Calculated properties

At the r2SCAN+rVV10 level, hexagonal Rb3Sb (P63/mmc) shows a m_e* of 0.17 m₀.